DFT results

DFT-r2SCAN run on polar orthorhombic (Pca21) HfO2 with La on 3.12% of the cation sites, Y on 3.12% of the cation sites and compensating vacancies on 1.56% of the O sites, stress-free, one quasi-random Hf30LaYO63 cell (remark: not checked against measurements) finished: one third of the trace of the optical dielectric tensor = 4.67
DFT-r2SCAN run on ZrO2 (polar orthorhombic, No. 29) doped with Zn and W on 6.25% and 6.25% of the cation sites respectively, zero stress, one Zr28Zn2W2O64 special quasirandom structure (SQS) (remark: not checked against measurements) finished: one third of the trace of the optical dielectric tensor = 5.12
DFT (LDA) run on vacancy-compensated HfO2:La (space group Pca21, 12.5 at.% La on a cation basis, 3.12% of O sites empty, dopants filling neighboring cation planes ⊥ c in turn), fully relaxed Hf28La4O62 supercell (remark: not checked against measurements; the polar phase is strongly distorted) finished: one third of the trace of the optical dielectric tensor = 5.11
DFT (LDA) run on t-phase ZrO2 (P42/nmc) with 12.5% Sc (cation-site basis) and 3.12% compensating O vacancies (O-site basis), -2% biaxial strain relative to the polar phase's (111) plane, lowest-energy orientation for this phase, one Zr28Sc4O62 SQS cell (remark: not checked against measurements) finished: one third of the trace of the optical dielectric tensor = 5.48
DFT-HSE06 run on ZrO2 in the tetragonal P42/nmc phase with 6.25% strontium and 6.25% tungsten substitution on the cation sublattice, zero stress, one Zr28Sr2W2O64 special quasirandom structure (SQS) (remark: not checked against measurements; the tetragonal cell is distorted, and is tetragonal only on average) finished: one third of the trace of the optical dielectric tensor = 4.64
DFT-HSE06 run on Tb-doped polar orthorhombic Hf0.5Zr0.5O2 (Pca2₁) with Tb on 6.25% of cation sites and charge-compensating vacancies on 1.56% of O sites, zero stress, one Hf15Zr15Tb2O63 special quasirandom structure (SQS) (remark: not checked against measurements) finished: one third of the trace of the optical dielectric tensor = 4.49
DFT-r2SCAN run on Hf0.5Zr0.5O2 with the monoclinic P21/c structure, Pr acceptors on 6.25% of the cation sublattice, O-site vacancies (1.56%) providing charge compensation, zero stress, one Hf15Zr15Pr2O63 special quasirandom structure (SQS) (remark: not checked against measurements) finished: one third of the trace of the optical dielectric tensor = 4.65
r2SCAN+rVV10 run on tetragonal (P42/nmc) ZrO2 with Ga on 3.12% of the cation sites and V on 3.12% of the cation sites, stress-free, one quasi-random Zr30GaVO64 cell (remark: not checked against measurements) finished: one third of the trace of the optical dielectric tensor = 5.13
DFT (LDA) run on Hf0.5Zr0.5O2 (polar orthorhombic, No. 29) doped with Sc and V on 9.38% and 9.38% of the cation sites respectively, zero stress, one Hf13Zr13Sc3V3O64 special quasirandom structure (SQS) (remark: not checked against measurements) finished: one third of the trace of the optical dielectric tensor = 5.78
DFT-PBEsol run on m-ZrO2 (space group P21/c) with substitutional Y at 6.25% of cation sites and Cl at 3.12% of anion sites, zero stress, one Zr30Y2O62Cl2 special quasirandom structure (SQS) (remark: not checked against measurements) finished: one third of the trace of the optical dielectric tensor = 5.33
r2SCAN+rVV10 run on tetragonal (P42/nmc) HfO2 with La on 3.12% of the cation sites and P on 3.12% of the cation sites, stress-free, one quasi-random Hf30LaPO64 cell (remark: not checked against measurements; the tetragonal cell is distorted, and is tetragonal only on average) finished: one third of the trace of the optical dielectric tensor = 4.67
DFT-r2SCAN run on tetragonal (P42/nmc) Hf0.5Zr0.5O2 with Zn on 6.25% of the cation sites and W on 6.25% of the cation sites, stress-free, one quasi-random Hf14Zr14Zn2W2O64 cell (remark: not checked against measurements; the tetragonal cell is distorted, and is tetragonal only on average; the cell is held, and may deform if free) finished: one third of the trace of the optical dielectric tensor = 4.89
DFT-PBEsol run on tetragonal (P42/nmc) HfO2 with Sr on 3.12% of the cation sites, compensating vacancies on 1.56% of the O sites and uncompensated vacancies on 1.56% of the O sites, stress-free, one quasi-random Hf31SrO62 cell (remark: not checked against measurements; the tetragonal cell is distorted, and is tetragonal only on average) finished: one third of the trace of the optical dielectric tensor = 5.28
DFT-r2SCAN run on Hf0.5Zr0.5O2 (polar orthorhombic, No. 29) doped with Ca and W on 3.12% and 3.12% of the cation sites respectively, zero stress, one Hf15Zr15CaWO64 special quasirandom structure (SQS) (remark: not checked against measurements) finished: one third of the trace of the optical dielectric tensor = 4.90